Simulation summary

| compound | symmetry | method | mean atomic volume [Å3/atom] |
|---|---|---|---|
| orthorhombic Cs₂CrAs₂ | #72 | r²SCAN+rVV10 | 35.3 |
| monoclinic Sr₂FeNpO₆ | #14 | r²SCAN+U | 13.8 |
| tetragonal K₂MgSnS₄ | #82 | r²SCAN+rVV10 | 27.3 |
| Nb3RhC | Cmcm | r2SCAN | 14.9 |
| triclinic Sr₅La₃Mn₄W₄O₂₄ | #1 | r²SCAN+U | 13.1 |
| orthorhombic In₃Se | #65 | r²SCAN+rVV10 | 26.5 |
| orthorhombic MgIn₄Bi | #63 | r2SCAN | 27.1 |
| rhombohedral NaAlTa(PO₄)₃ | #161 | r2SCAN | 12.6 |
| tetragonal Ag₂SiTe₄ | #121 | r²SCAN+rVV10 | 30.0 |
| monoclinic Ni₆RhGa | #12 | r2SCAN | 11.3 |
| orthorhombic Lu₃Ga₅ | #62 | r2SCAN | 19.6 |
| rhombohedral K₅CuSb₂ | #166 | r²SCAN+rVV10 | 34.9 |